compound, space group, case, theory, remark, result
AlN(0001) with 0.75 ML NH2 + 0.25 ML NH3 on the surface Al atoms, -, "ethanol adsorbed, in-plane cell area 1.00 nm², pressure of the gas 10 Pa", transition-state theory on optB88-vdW//r2SCAN+rVV10, not checked against measurements; the polar slab has an unscreened field, "log10 θeq of the intact molecule at 250 °C, neglecting reactions -7.8"
amorphous phase of In-Ga-Zn-O with 1:4:1 cation stoichiometry, -, "O atom (neighbours Ga at 1.84 Å (which has 4 O), Ga at 1.90 Å (5 O), Ga at 1.91 Å (3 O); 2.96 Å from the defect) at an O vacancy (charge 0; the missing O was bonded to 1 In and 2 Ga; nearest metals Ga at 1.3 Å, Ga at 1.7 Å, In at 2.5 Å, Ga at 3.1 Å and Ga at 3.4 Å)", r²SCAN, not checked against measurements; a learned potential made the glass; with the core hole its sign may differ, "O 1s binding energy shift in the initial-state approximation, relative to the O mean in the pristine film 0.22 eV; initial-state O 1s core-level shift (CLS) from the same atom's binding energy in the pristine structure -0.31 eV"
wurtzite GaN with Lu on 25% of the cation sites, -, "stress-free, one quasi-random Ga36Lu12N48 cell, uniform polarization reversal through the layered hexagonal structure", r²SCAN, not checked against measurements, ferroelectric switching energy barrier 306.8 meV per formula unit; E_reversed − E_initial (dopants fixed in place) 6.3 meV per formula unit; spontaneous polarization Ps (half the switched charge along c) 116.9 μC/cm2
SiF4 adsorbed on the β-Si3N4(0001) surface bearing 6.0 F and 6.0 NH groups per nm², -, "adsorbed without dissociation, 0.67/nm²", RPBE-D3//r2SCAN+rVV10, not checked against measurements, adsorption energy (negative if bound) -0.27 eV
diamond cubic silicon, -, "C interstitial, charge +1, C2v symmetry, local vibrational mode: the 2nd highest of 2", r²SCAN, -, harmonic vibrational wavenumber 856 cm-1; ω_harm (64-site cell) 864 cm-1; harmonic frequency with ¹³C substituted for ¹²C at the defect C atom 829 cm-1
single gas-phase pair of neutral Zr and Sb atoms, -, "lowest electronic state found, unrestricted calculation", scalar-relativistic MP2, "less sure, as one determinant describes the pair poorly; unlike r2SCAN's", net number of unpaired electrons at 1.8 Å 1
gas-phase dissociation As2 → As + As, -, parent molecule: diarsenic, CCSD(T)//ωB97X-D3(BJ), not checked against measurements, D_0 3.66 eV
clean W(110) surface, -, "reaction Ru(tmm)(CO)3 → C7H5O3Ru* + H* (by C-H scission; Ru(tmm)(CO)3 = tricarbonyl(trimethylenemethane)ruthenium), in-plane cell area 1.13 nm², pressure of the gas 10 Pa", transition-state theory on r2SCAN+rVV10, this method missed its lab check on sticking probabilities, log10(k_rev/s⁻¹) at 250 °C 3.6; log10 of the reactive sticking coefficient at 250 °C 0.0
"m-HfO2 (110) slab in vacuum (P21/c, 8 cation layers)", -, after adsorption of 3 HF per 38 Å² on each of the two surfaces, one-shot HSE06 on r2SCAN+rVV10 orbitals and geometries, not checked against measurements; sensitive to the arrangement of H; the k-mesh can miss a band edge, mean IE of the two faces 8.79 eV; electron affinity averaged over both surfaces 2.82 eV; calculated bandgap (counting any surface states) 5.97 eV
rhombohedral barium titanate, -, "substitutional In impurity at the Ba site, chemical potentials referenced to the elemental phases", HSE06, not checked against measurements, "defect formation energy with EF halfway between the VBM and CBM 4.96 eV; energetically most favorable charge state, Fermi level halfway between VBM and CBM 1 e; formation energy at the VBM for charge state +1 2.81 eV; formation energy at the VBM for charge state 0 5.59 eV; formation energy at the VBM for charge state -1 8.47 eV"
C3H4NS⁺ in water, -, "singlet; ligand, in any protonation state: thiazole", B3LYP-D4/C-PCM with no outer waters, -, d(N–H) of the most positively charged hydrogen 1.025 Å; zero-point vibrational energy 179.4 kJ/mol
the reaction Ru(CO)4* → Ru(CO)3* + CO* on Ru(0001), -, -, RPBE//rev-vdW-DF2, this method puts whole depositions too far uphill, ΔE_rxn (species adsorbed separately) -0.72 eV
monoclinic gallium oxide, -, "V_O, 3-fold O site with 2 tetrahedral Ga neighbors, q = +2", r2SCAN + T-matrix, not checked against measurements; the defect's scattering is probably a little low; a weak resonance can come from the cell's size; a lower structure may have been missed; this charge state may not be the stable one, phonon frequency at the scattering resonance 2.1 THz
gaseous bis(1-dimethylamino-2-methyl-2-propoxo)tin (Sn(dmamp)2), -, "C atom (bonded to 3 H and N; one of 4 alike), isolated molecule", r2SCAN ΔSCF on r2SCAN+rVV10 geometries, -, "EB(C 1s) (E_vac = 0, calibrated to one experimental line) 290.94 eV; C 1s BE shift from C with 4 bonded H neighbors in CH4 vapor 0.10 eV; initial-state C 1s chemical shift referenced to C bonded to 4 H atoms in the free CH4 molecule 1.03 eV; final-state contribution to the C 1s core-level shift relative to C bonded to 4 H in gas-phase CH4 -0.93 eV"
single gas-phase pair of neutral Rb and Y atoms, -, "lowest state found, E(AB) − E(A) − E(B)", scalar-relativistic Hartree-Fock, not checked against measurements, energy relative to the separated atoms at R = 2.2 Å 4.908 eV; energy relative to the separated atoms at R = 2.4 Å 2.900 eV; energy relative to the separated atoms at R = 2.6 Å 1.760 eV; energy relative to the separated atoms at R = 2.8 Å 1.072 eV; energy relative to the separated atoms at R = 3 Å 0.636 eV; energy relative to the separated atoms at R = 3.25 Å 0.320 eV
clean Mo(110) vs. amorphous Ta2O5 with 4.7 OH/nm², -, "initial uptake of MoF6 with no inhibitor, precursor pressure at the surface 10 Pa", transition-state theory on optB88-vdW//r2SCAN+rVV10 (no better than guessing on published processes), "r2SCAN+rVV10 missed its lab check on sticking probabilities; first steps on ideal surfaces, not a film's selectivity; one patch of a glass that a learned potential made; the slab has a lower form; this approach missed its lab check on selectivity; uptake on Mo(110) may be too high", log10 uptake rate on Mo(110) minus log10 uptake rate on Ta2O5 at 250 °C 0.0; log10 uptake rate on Mo(110) minus log10 uptake rate on Ta2O5 at 400 °C 0.3; log10 uptake rate on Mo(110) minus log10 uptake rate on Ta2O5 at 550 °C 0.9
gaseous PCl2(SH)⁺, -, "doublet, cation of: dichloro(sulfanyl)phosphine", ωB97X-D3(BJ), -, Hirshfeld charge on P 0.39 e; charge on each chlorine atom by Hirshfeld partitioning 0.15 e; net Hirshfeld charge on the hydrosulfide ligand 0.31 e; Hirshfeld atomic spin population of phosphorus 0.50; unpaired spin population on each chlorine from Hirshfeld analysis 0.15; Hirshfeld spin population on the sulfanyl ligand 0.24
the gas-phase dissociative ionization e⁻ + CuF(vtms) → CuF⁺ + SiMe3(vinyl) + 2 e⁻, -, vtms: vinyltrimethylsilane, r2SCAN-D4//ωB97X-D3(BJ), not checked against measurements, thermochemical threshold Eth(0 K) 12.71 eV
acetylacetone (enol) adsorbed on bare RuO2(110), -, "coverage 0.85 per nm², intact", r2SCAN+rVV10, "the slab's magnetism is unchecked; the slab's magnetism is probably much exaggerated; at best metastable, as a reacted form is lower in r2SCAN+rVV10", "energy cost of deforming the surface to its adsorbed geometry 2.03 eV; E_def(adsorbate) 4.68 eV; adsorbate-slab interaction energy, excluding deformation energies -8.93 eV; ΔEc,nl on adsorption (nonlocal dispersion term) -0.61 eV"
aqueous deprotonation step [WF6(OH)]⁻ → [WOF6]²⁻ + H⁺, -, -, LC-ωPBE-D3(BJ)/SMD//B3LYP-D4 with no outer waters and a literature proton hydration energy, the same calculation in ωB97M-V/SMD missed its lab check; the method's mean absolute error on like measurements is 4.1 log units, −log₁₀ Ka (T = 25 °C) -5.8
fcc Rh(111)/Rh(111) interface with 12.4 × 10¹⁴ C atoms/cm² between the two sides, -, "from the lower lead upward, close-packed rows aligned, the leads mutually twinned", r²SCAN, this method missed its lab check; an idealized interface; it has moments that may be an artifact; a lower structure may exist, lowest work of separation over all cuts 3.65 J m⁻²
amorphous phosphosilicate with a 1:8 phosphorus-to-silicon atom ratio (represented by Si32P4O74), -, "reaction Si-O + H2O → Si-OH + H-O of one molecule with one Si-O bond, 3 typical bonds, averaged", r2SCAN+rVV10, "barely checked against measurements; the glass is a bond-switching model; probably about 0.2 eV too low, to judge by coupled cluster on molecules; at some sites it includes a lasting rearrangement of the glass", energy of the transition state with respect to the separated reactants (free molecule and glass) 1.39 eV
AlPt, "P2_13, No. 198", "substrate-free layer, 1.69 nm thick, parallel to the (111) plane, asymmetric slab of 24 atomic layers, Pt-terminated top surface cut 0.87 Å above the next Al layer", r²SCAN, not checked against measurements, "E − E_bulk per atom at 0 K 0.220 eV per atom; energy relative to bulk, normalised to the nominal surface area (T = 0 K) 2.05 J m⁻²"
gaseous HfCp2Br, -, name: bromobis(cyclopentadienyl)hafnium, ωB97X-D3(BJ), -, zero-point energy correction 4.651 eV